First-principles data

PBEsol predicts that Sc₂ZrPd₃(110) [P4/mmm] (t_film = 4.6 Å) has a near-Fermi-level density of states (DOS, window half-width ≈ 0.2 eV) of 0.936 states/eV per atom.
r2SCAN+D3(BJ) gives a Sn atom occupying an Al lattice site in InGaAl₂N₄ [I4̄2m] (1-in-8 replacement) a substitutional energy of 4.75 eV.